| Compound | Space group | Functional | Calculated band gap [eV] | measured |
|---|---|---|---|---|
| TiO2 | C2/c | GGA-PBE | 3.43 | TiO2 (phase not stated): band gap = 3.2 eV |